{"compound": "Bi3N4", "system": "sheet", "method": "DFT (PBE)", "remark": "doubtful: it includes the strain energy of another functional's geometry", "enthalpy of formation [eV/atom]": 1.12}
{"compound": "Al2PAs", "space_group": "R3m, #160", "method": "WC", "directional harmonic mean hole mass ⟨1/m_h*⟩⁻¹ [m_0]": 0.278, "VRH shear modulus G [GPa]": 42.26, "isotropic Young's modulus in the Voigt–Reuss–Hill (VRH) scheme [GPa]": 107.2, "elastic constant C11 [GPa]": 141.9, "elastic constant C12 [GPa]": 49.43, "elastic constant C13 [GPa]": 40.49}
{"compound": "MoSSe", "system": "2D form, two monolayers stacked with a 180° twist, sulfur over hollow sites", "method": "HSEsol", "calculated band gap E_g [eV]": 1.44}
{"compound": "IrNi2Cu3", "space_group": "P3m1", "method": "DFT (PBE)", "V/N [Å³ per atom]": 12.3}
{"compound": "cadmium chloride", "system": "2D form", "method": "DFT-LDA", "valence band maximum below the vacuum level [eV]": 8.14}
{"compound": "ZrSeTe", "system": "sheet, two layers, parallel, Se over Te", "method": "PBE+D3(BJ)", "remark": "doubtful", "work function Φ [eV]": 4.91}
{"compound": "ZrTiTa2W2", "space_group": "Pmna, #53", "system": "2/2 superlattice", "method": "PET-OMAD-S (machine-learned potential)", "enthalpy of formation [eV/atom]": 0.17}
{"compound": "rutile titanium dioxide", "expt.": "C44 = 125 GPa (rutile, single crystal, 293 K), Poisson's ratio = 0.278 (rutile, single crystal, 298 K, Hill average from single-crystal constants, ultrasonic pulse), longitudinal speed of sound = 9.26 km/s (rutile, polycrystal, Hill average from single-crystal data), transverse speed of sound = 5.15 km/s (rutile, polycrystal), Debye temperature = 760 K (rutile)", "method": "PET-OMat-S (machine-learned potential)", "elastic constant C44 [GPa]": 116.6, "polycrystalline Poisson's ratio ν (Hill average)": 0.275, "polycrystalline longitudinal elastic wave velocity v_l [km/s]": 9.307, "transverse elastic wave velocity in the polycrystal [km/s]": 5.185, "Debye characteristic temperature from elastic data [K]": 780.0}